Calculated properties

With rev-vdW-DF2, we obtain for N2O adsorbed on Ru(0001) precovered with 1.3 cod per nm² (1.59 nm² cell, cod: 1,5-cyclooctadiene) (remark: this method missed its lab check on clean surfaces) a ΔE_ads (negative for stable adsorption) of -1.43 eV.

With HSE06-D3//r²SCAN+rVV10, we obtain for acetic acid adsorbed on α-cristobalite SiO2(101) with 4.9 Cl per nm² (non-dissociative adsorption, θ = 0.61 nm⁻²) (remark: not checked against measurements) a binding energy to the surface (negative if bound) of -0.40 eV.

With rev-vdW-DF2, we obtain for MoO2Cl2 adsorbed on Si-terminated Mo3Si(110) precovered with 17.7 Si per nm² (1.35 nm² cell) (remark: this method missed its lab check on clean surfaces; the surface itself rearranges; the layer rearranges into a higher form than its reference, and a lower one may exist; an adsorbed state may be short-lived; the search may have missed a lower arrangement of the layer) a ΔE_ads (negative for stable adsorption) of -2.45 eV.

With RPBE//rev-vdW-DF2, we obtain for RuF5 adsorbed on Al-terminated RuAl(100) precovered with 11.2 F per nm² (1.07 nm² cell) (remark: the same calculation in rev-vdW-DF2 missed its lab check on clean surfaces; the surface itself rearranges; the layer rearranges into a higher form than its reference, and a lower one may exist) a ΔE_ads (negative for stable adsorption) of -2.86 eV.

With RPBE//rev-vdW-DF2, we obtain for CO2 adsorbate on Al/Cu-terminated θ-phase CuAl2(101) (remark: the same calculation in rev-vdW-DF2 missed its lab check) a ΔE_ads (negative for stable adsorption) of 0.09 eV and a ΔE_form with H2O, CH4 and H2 gases as the energy reference of 2.11 eV.

With HSE06-D3//r²SCAN+rVV10, we obtain for AsH3 adsorbed on amorphous HfO2 with 6.7 F per nm² (non-dissociative adsorption, θ = 0.84 nm⁻²) (remark: not checked against measurements; one small patch, and a learned potential made the glass; the surface is metastable, as it has a lower form; a bond of the surface opens) a binding energy to the surface (negative if bound) of -0.82 eV.

Calculations on the CH3F/Rh(100) adsorption system with rev-vdW-DF2 (remark: this method missed its lab check) yield a ΔE_ads (negative for stable adsorption) of -0.24 eV and a ΔE_form with CH4, HF and H2 gases as the energy reference of 0.87 eV.

With optB88-vdW//rev-vdW-DF2, we obtain for CO2 adsorbed on Ru/Si-terminated CsCl-type RuSi(110) precovered with 6.2 CO per nm² (0.97 nm² surface supercell) (remark: the same calculation in rev-vdW-DF2 missed its lab check on clean surfaces) a ΔE_ads (negative for stable adsorption) of -0.28 eV and a coverage-induced change in adsorption energy from the clean surface (positive if weaker) of -0.07 eV.

With r²SCAN+rVV10//rev-vdW-DF2, we obtain for SiH4 adsorbed on the Br-precovered (6.5 nm⁻²), Si-terminated (112) surface of tetragonal MoSi2 (1.24 nm² surface supercell) (remark: the same calculation in rev-vdW-DF2 missed its lab check on clean surfaces; the surface itself rearranges; the layer has a lower arrangement that the search missed) a ΔE_ads (negative for stable adsorption) of -0.25 eV and a coverage-induced change in adsorption energy from the clean surface (positive if weaker) of -0.03 eV.

With optB88-vdW//rev-vdW-DF2, we obtain for SiCl4/NiSi(111) (Ni/Si termination, Cp precoverage 1.9 nm⁻²) (1.54 nm² surface supercell) (remark: the same calculation in rev-vdW-DF2 missed its lab check on clean surfaces) a ΔE_ads (negative for stable adsorption) of -0.71 eV.

Calculations on chd adsorbed on Mo(110) precovered with 1.7 PhEt per nm² (1.75 nm² cell, PhEt: ethylbenzene, chd: 1,3-cyclohexadiene) with RPBE//rev-vdW-DF2 (remark: the same calculation in rev-vdW-DF2 missed its lab check on clean surfaces; the search may have missed a lower arrangement of the layer) yield a ΔE_ads (negative for stable adsorption) of -0.24 eV.

With r²SCAN+rVV10//rev-vdW-DF2, we obtain for WCl6 adsorbed on Si-terminated tetragonal WSi2(112) precovered with 7.2 H per nm² (1.24 nm² cell) (remark: the same calculation in rev-vdW-DF2 missed its lab check on clean surfaces; the layer rearranges into a higher form than its reference, and a lower one may exist; a ligand has nearly left the adsorbed molecule) a ΔE_ads (negative for stable adsorption) of -2.47 eV.

With RPBE-D3//r²SCAN+rVV10, we obtain for GaMe3 adsorbed on fluorinated bixbyite Y2O3(111), with 9.3 F per nm² (coverage 0.52 per nm², intact) (remark: not checked against measurements; one of several forms of this termination) a binding energy to the surface (negative if bound) of -1.01 eV.

With ωB97M-V//r²SCAN+rVV10, we obtain for AsH3 adsorbed on germanium (100)-(2×1) with one OH and one H on every dimer, the OH groups lined up on the same side of the row (non-dissociative adsorption, θ = 0.78 nm⁻²) (remark: not checked against measurements) a binding energy to the surface (negative if bound) of -0.33 eV.

With optB88-vdW//rev-vdW-DF2, we obtain for the AlCl adsorbate on the RhAl(110) slab with mixed Al–Rh termination and a pre-existing O adlayer of 8.9 atoms/nm² (1.01 nm² surface supercell) (remark: the same calculation in rev-vdW-DF2 missed its lab check on clean surfaces; the surface itself rearranges; the layer rearranges into a higher form than its reference, and a lower one may exist; may include a further rebuilding of the surface) a ΔE_ads (negative for stable adsorption) of -4.43 eV and a coverage-induced change in adsorption energy from the clean surface (positive if weaker) of -1.46 eV.

Calculations on HfCp(NMe2)3 adsorbed on bare In0.5Ga0.5As(110) (non-dissociative adsorption, θ = 0.51 nm⁻²) with RPBE-D3//r²SCAN+rVV10 (remark: the same calculation in r2SCAN+rVV10 missed its lab check; the alloy is an ordered stand-in) yield a binding energy to the surface (negative if bound) of -1.08 eV.

Calculations on Co(CO)3(NO) adsorbate on Si(111) with a complete Si–H termination layer (non-dissociative adsorption, θ = 0.87 nm⁻²) with HSE06-D3//r²SCAN+rVV10 (remark: not checked against measurements) yield a binding energy to the surface (negative if bound) of -0.38 eV.

With rev-vdW-DF2, we obtain for AlCl3 on the Al/Sc-terminated (111) surface of Al3Sc at an initial N(CH3)2 coverage of 4.3 nm⁻² (1.16 nm² surface supercell) (remark: this method missed its lab check on clean surfaces; the layer rearranges into a higher form than its reference, and a lower one may exist) a ΔE_ads (negative for stable adsorption) of -1.28 eV.

Calculations on Ta(NMe2)5 adsorbed on bare wurtzite ZnO(10-10) (non-dissociative adsorption, θ = 0.54 nm⁻²) with ωB97M-V//r²SCAN+rVV10 (remark: not checked against measurements) yield a binding energy to the surface (negative if bound) of -2.62 eV.

With r²SCAN+rVV10//rev-vdW-DF2, we obtain for cyclo[CH2CH2CH2CH2CH2] adsorbed on Si/Ti-terminated C54-TiSi2(131) (axes a < b < c) (remark: the same calculation in rev-vdW-DF2 missed its lab check) a ΔE_ads (negative for stable adsorption) of -0.85 eV and a reaction energy of formation from gaseous CH4 and gaseous H2 of 3.07 eV.

Calculations on AlH2(hfac) adsorbed on Al/Cu-terminated η2-CuAl(001) (axes b < c < a) (hfac: hexafluoroacetylacetonate) with RPBE//rev-vdW-DF2 (remark: the same calculation in rev-vdW-DF2 missed its lab check) yield a ΔE_ads (negative for stable adsorption) of -1.63 eV and a formation energy referenced to solid Al and gas-phase H2O, CH4, HF and H2 of 8.87 eV.

With rev-vdW-DF2, we obtain for CH3NCH2 adsorbed on Pt(111) (remark: this method missed its lab check) a ΔE_ads (negative for stable adsorption) of -1.63 eV and a ΔE_form with CH4, NH3 and H2 gases as the energy reference of 1.48 eV.

Calculations on MoCl5 adsorbed on a freestanding MoS2 monolayer with one S vacancy per 16 top-layer S sites (non-dissociative adsorption, θ = 0.72 nm⁻²) with RPBE-D3//r²SCAN+rVV10 (remark: not checked against measurements; the gap nearly closes, so it's sensitive to the cell and method; at best metastable, as a reacted form is lower in r2SCAN+rVV10) yield a binding energy to the surface (negative if bound) of -0.72 eV.

With r²SCAN+rVV10, we obtain for EtSH adsorbed on amorphous Ta2O5 with 4.7 OH per nm² (non-dissociative adsorption, θ = 0.79 nm⁻²) (remark: not checked against measurements; one small patch, and a learned potential made the glass; the surface is metastable, as it has a lower form) a binding energy to the surface (negative if bound) of -0.91 eV.